At the transition-state theory on rev-vdW-DF2//r2SCAN+rVV10 level, the reaction RuCpEt(CO)2 → Ru(C5H5)Et(CO)* + CO (RuCpEt(CO)2 = dicarbonyl(cyclopentadienyl)(ethyl)ruthenium) at a full inhibitor layer of (dimethylamino)trimethylsilane (bound by SiMe3(NMe2) + H* → SiC3H9* + C2H7N; 0.7 per nm²) on methylated amorphous SiO2 (a model of SiOCH), with 2.8 Si-CH3 and 1.4 OH per nm² (1.45 nm² cell, gas at 10 Pa) (remark: not checked against measurements; an unconfirmed saddle; one patch of a glass that a learned potential made; the slab may have a lower form; with estimated vibrations) shows a log10 of the rate constant from the adsorbed state in s⁻¹ at 250 °C of -10.1.
According to HSE06 + Boltzmann transport with a constant relaxation time, half-Heusler MgCuBi (relaxed using the r2SCAN functional) (remark: the same calculation in r2SCAN missed its lab check on Hall coefficients for a constant mean free path) has a normal Hall coefficient at 295 K (low field, negative for n-type conduction) of -0.163 ×10⁻¹⁰ m³/C.
According to PBE0-D3(BJ)//ωB97X-D3(BJ), the dissociative attachment process e + InFBr$_{2}$ → F⁻ + InBr$_{2}$ in the gas phase (remark: not checked against measurements) has a 0 K thermochemical threshold energy of 1.06 eV.
According to PBE0-D3(BJ)/SMD//B3LYP-D4 with no outer waters, the aqueous conversion of [Zn(C4H5O6)(H2O)4]⁺ (octahedral, singlet, ligand bound by 1 alcohol OH and 1 carboxyl O, protonated at alcohol O, carboxyl O and coordinated alcohol O) to [Zn(C4H5O6)(H2O)3]⁺ (trigonal bipyramidal, singlet, ligand bound by 1 alcohol OH and 1 carboxyl O, protonated at alcohol O, carboxyl O and coordinated alcohol O) (balanced by liquid water; ligand, in any protonation state: L-tartrate) (remark: not checked against measurements) has a ΔG° at 25 °C of 13.7 kJ mol⁻¹.
At the scalar-relativistic LDA level, an isolated pair of neutral B and Si atoms (lowest electronic state found, spin-unrestricted) (remark: unlike r2SCAN's) shows a 2M_S at R = 1.5 Å of 1.
According to r2SCAN+rVV10, regular network Hf-O bond near the interface of a-InGaZn$_{4}$O$_{7}$ with an a-HfO$_{2}$ overlayer (0.9 Å into the amorphous HfO2 from interface 1, total charge 0, reaction: Hf-O + H2 → Hf-H + H-O) (remark: one path at one site in one model; an end point may not be fully relaxed; not checked against measurements) has a relative energy of the final state (zero: separated neutral site and H$_{2}$ gas molecule) of 1.42 eV.
According to r2SCAN on r2SCAN+rVV10 geometries, a surface As atom (bonded to H and 3 Ga; 1.6 Å below the surface's top heavy atom; one of 6 alike) of GaAs(110) with one OH adsorbed at each top-layer Ga site and one H at each top-layer As site (remark: the surface is metastable, as it has a lower form) has an As Bader charge (ground state) of -0.29 e and a final-state Bader charge of As, including the core-hole charge of -0.38 e.
At the PBEsol level, P42/nmc tetragonal Hf$_{0.5}$Zr$_{0.5}$O$_{2}$, Y on 6.25% of cation sites, compensating O vacancies on 1.56% of O sites (polar-phase (001) in-plane lattice, ε$_{∥}$ = -1%, this phase in its lowest-energy epitaxial orientation, single quasirandom Hf$_{15}$Zr$_{15}$Y$_{2}$O$_{63}$ supercell) (remark: the same calculation in r2SCAN+rVV10 missed its lab check) shows an energy difference from the polar Pca2_1 film, E − E$_{film}$(Pca2_1) of 19.3 meV per formula unit.
At the HSE06 level, an O vacancy near the interface of amorphous SiO2 on β-Ga2O3(010) (0.8 Å into the β-Ga2O3 from interface 1, total charge +1, reaction: H in the O vacancy → the vacancy + H on a nearby anion) (remark: one path at one site in one model; may include a change elsewhere in the stack; the products have a lower arrangement; not checked against measurements) shows a reverse activation energy of 1.04 eV and a reaction energy, ΔE of 0.70 eV.
At the r2SCAN+rVV10 level, pseudomorphic Pt/ML-WS$_{2}$, where ML denotes a single layer of WS$_{2}$ (remark: this method missed its lab check on wetting) shows a film growth energy per atom for ML 1 with unstrained bulk metal as the reference (negative sign = wetting) of 2.04 eV, a formation energy per atom of monolayer 2 relative to the unstrained bulk metal of 0.34 eV, a formation energy per atom of monolayer 3 relative to the unstrained bulk metal of 0.20 eV, a γ(1 ML/substrate) − γ(bare substrate), with μ$_{metal}$ = E$_{bulk}$ of 3.75 J/m2 and a binding energy per atom of the first monolayer relative to free atoms (positive = bound) of 4.07 eV.
At the r2SCAN+rVV10 level, a C atom (bonded to 3 H and O) of intact adsorbed MeOH on CoSi$_{2}$(111) without adsorbates, its outer trilayer consisting of one Co plane between two Si planes (surface coverage 0.91 nm⁻²) shows a C–H bond length of 1.09 angstrom, a C–O bond length of 1.46 angstrom and a height along the surface normal, measured from the adsorbate-free slab's topmost heavy atom of 2.7 angstrom.
According to r2SCAN+rVV10, a free-standing (-111) film of 6 cation layers cut from monoclinic (P21/c) HfO2 (bare, doped with 2 Gd for Hf and 1 O vacancy per 44 Å² cell, dopants in the outermost cation layer) (remark: not checked against measurements) has a mean effective coordination number (ECoN) of Gd of 5.45, a mean Gd bond distance of 2.271 angstrom, an average Bader charge on the gadolinium atoms of 2.11 e, a shortest Gd–Gd distance of 3.51 angstrom, a min. V_O–Gd spacing of 2.09 angstrom and a mean Δ(bond vector) far from dopants of 0.01 angstrom.
According to ωB97M-V//ωB97X-D3(BJ), gaseous YCl2(OMe2) (name: dichloro(dimethyl ether)yttrium) (remark: not checked against measurements) has an adiabatic ionization energy (AIE) of 5.37 eV.
According to r2SCAN-D4//ωB97X-D3(BJ), the reaction BaS(g) → Ba(g) + S(g) (remark: not checked against measurements) has a bond cleavage energy at 0 K of 4.99 eV.
At the r2SCAN+rVV10 level, InMe3 adsorbed on fluorinated bixbyite In2O3(111), with 10.1 F per nm² (molecularly adsorbed at 0.56 per nm²) (remark: not checked against measurements; partly dissociated, with a bond stretched by over 18%; the gap nearly closes, so it's sensitive to the cell and method; one of several forms of this termination; at best metastable, as a reacted form is lower in r2SCAN+rVV10) shows an adsorption energy (negative if bound) of -1.41 eV.
At the harmonic transition-state theory on r2SCAN+rVV10//rev-vdW-DF2 level, the Mo(CH$_{2}$CHCHCH$_{2}$) + O → Mo(CH$_{2}$CHCCH$_{2}$) + OH reaction with all species adsorbed on Mo(110) (remark: the same calculation in rev-vdW-DF2 missed its lab check on barriers; a bond is so stretched that an adsorbate may be little more than its pieces) shows a log10 of the reverse reaction rate per site in s⁻¹ at unit coverages and 300 °C of 5.8.
According to r2SCAN ΔSCF on r2SCAN+rVV10 geometries, a surface O atom (bonded to H and 2 Al, and to S of the adsorbate; donating 2 H bonds to O; level with the adsorbate-free surface's top heavy atom) beside adsorbed atomic S on hydroxylated α-Al2O3(0001), with 15.3 bridging OH per nm² (coverage 0.73 per nm²) (remark: its lab check passed, but had no case like this) has an O 1s BE (vs. E$_{vac}$ of the adsorbate-free surface, one-point calibration to experiment) of 537.40 eV, a XPS chemical shift of O 1s from the substrate component of 3.16 eV, an initial-state component of the O 1s binding energy shift with respect to the substrate line of 2.99 eV and a relaxation contribution to the O 1s chemical shift with respect to the substrate peak of 0.17 eV.
According to HISS, an N dangling bond (backed by two Si and one Ga) near the interface of Si3N4 on the polar faces of GaN (1.3 Å into the amorphous Si3N4 from interface 1, the Ga face, (0001), of GaN against Si3N4, total charge 0, reaction: N• + H2 → N-H + H) (remark: one path at one site in one model; the H2 is bound to the site; the released atom ends up bonded, not free; a doubtful saddle; no saddle lies above both ends; not checked against measurements) has a reverse activation energy of 0.68 eV.
According to PBE0-D3(BJ)//ωB97X-D3(BJ), the reactant complex of the gas-phase reaction HfCpCl3 + Si(OH)2(OSiH3)2 → Hf(OSi(OH)(OSiH3)2)Cl3 + CpH (singlet; second reactant: a molecular model of a geminal silanol; surface modeled: silica) (remark: not checked against measurements) has an enthalpy minus the summed enthalpies of the isolated reactants, all at 298 K of -61.9 kJ mol⁻¹.
At the r2SCAN + T-matrix level, a substitutional B impurity at the Ga site in wurtzite gallium nitride (P6$_{3}$mc) (charge-neutral) (remark: not checked against measurements) shows a ν$_{res}$ for phonon scattering of 7.7 THz.
According to r2SCAN+rVV10, anatase TiO$_{2}$(101) with 7.8 HBr per nm² adsorbed on the clean surface (1.16 nm^2 surface supercell) (remark: a rebuilt layer, which a real surface needn't reach) has a mean QTAIM (Bader) atomic charge of added H bonded to 1 O of 0.63 e and a d(H-O), mean for added H bonded to 1 O of 0.980 angstrom.
According to r2SCAN, ZrO$_{2}$:Al (Pca2₁, 6.25% cation-site substitution, 1.56% of O sites vacant for charge balance) (uniform cation-plane-crossing switching path through Pbcm (oxygen crosses), (001) film, ε$_{biax}$ = +1%, one quasirandom Zr$_{30}$Al$_{2}$O$_{63}$ cell) (remark: the same calculation in r2SCAN+rVV10 missed its lab check; real films switch at far lower fields) has a forward intrinsic coercive field (maximum-slope estimate from the switching path) of 17.6 MV/cm and an ideal coercive field from the steepest point of the switching energy profile, backward of 14.4 MV/cm.
According to HSE06+rVV10 on r2SCAN+rVV10 geometries, single Pd atom on freestanding 1H-WSe$_{2}$ monolayer with two adjacent Se column vacancies (four Se atoms missing) (as adsorbed, periodic sheet model with 77 atoms) has a HOMO energy relative to the vacuum level on the atom's side of -5.49 eV and an energy of the lowest unoccupied state referenced to the atom-side vacuum level of -4.27 eV.
According to ωB97M-V//ωB97X-D3(BJ), the gas-phase dissociation RuOCl⁺ → RuO + Cl⁺ (remark: not checked against measurements) has a ΔE$_{diss}$(0 K) of 7.61 eV.
At the harmonic transition-state theory on r2SCAN+rVV10//rev-vdW-DF2 level, the reaction CH3CHC* → CH2CHC* + H* on Si-terminated ZrSi2(021) (axes c < a < b) (remark: the same calculation in rev-vdW-DF2 missed its lab check on barriers) shows a log10(k$_{1}$/s⁻¹), forward step, T = 200 °C of 2.0, a log10(k$_{1}$/s⁻¹), forward step, T = 300 °C of 3.8, a log10(k$_{1}$/s⁻¹), forward step, T = 400 °C of 5.0 and a log10 of the reverse reaction rate per site in s⁻¹ at unit coverages and 300 °C of -0.5.
According to B2GP-PLYP-D3(BJ)//ωB97X-D3(BJ), the gas-phase dissociative ionization e⁻ + ZrCpMe → ZrCp + CH3⁺ + 2 e⁻ (remark: not checked against measurements; a ground state's spin is unsure) has a 0 K thermochemical threshold energy of 12.93 eV.
According to PBEsol on r2SCAN geometries, W-site Re at the energy barrier top for 1/2[1$\bar{1}$1] shear on (110) in tungsten (Im$\bar{3}$m) (remark: not checked against measurements) has a segregation energy at the site closest to the fault plane (negative = bound) of -0.234 eV.
According to r2SCAN, the Σ9 (114)[1-10] symmetric tilt grain boundary in bcc Ta (remark: this method missed its lab check; may include another fault beside the boundary; may depend on the cell's size) has an excess energy of the grain boundary per unit area of 1.257 J/m2 and an area-normalized excess volume of 0.20 angstrom.
At the LC-ωPBE-D3(BJ)/SMD//B3LYP-D4 level, the aqueous cleavage of the Si-O bond of Si(OSiH3)(OH)2-OSiH3 (a cluster model of SiO2) by water (helped by NH4⁺) (3 further explicit waters, etchant at 1 mol/L, associative path) (remark: this method missed its lab check) shows a Δ‡G at 25 °C (greatest increase from the reactants or any preceding local minimum) of 91.3 kJ mol⁻¹ and a common logarithm of the transition-state theory (TST) rate per bond per second in 1 molar etchant at 25 °C of -3.2.
According to transition-state theory on rev-vdW-DF2//r2SCAN+rVV10, the etch step *TiCl + *Cl → TiCl2(g) (the Ti is an adatom, and takes Cl from the terrace) on Ti(0001) whose terrace holds 0.8 Cl atoms per nm² (1.19 nm^2 surface supercell) (remark: not checked against measurements; its electronic state is in doubt; r2SCAN+rVV10's magnetism here may be an artefact; the products lie above the transition state; the saddle may be that of another motion) has a log10 of the rate constant for crossing the barrier (in s⁻¹) at 25 °C of 10.3, a log10 of the rate constant for crossing the barrier (in s⁻¹) at 250 °C of 11.3 and a log10 of the rate constant for crossing the barrier (in s⁻¹) at 600 °C of 11.9.
At the RPBE on rescaled r2SCAN geometries level, a suspended 0.96 nm diameter [100]-oriented nanowire of IrAl (Pm$\bar{3}$m) (16 atoms per unit cell, composition Al$_{8}$Ir$_{8}$) (remark: this method missed its lab check on elements' work functions) shows a Φ of 4.44 eV.
According to r2SCAN-D4//ωB97X-D3(BJ), the dissociative attachment process e + GaClI$_{2}$ → Cl⁻ + GaI$_{2}$ in the gas phase (remark: not checked against measurements) has a 0 K thermochemical threshold energy of 0.35 eV.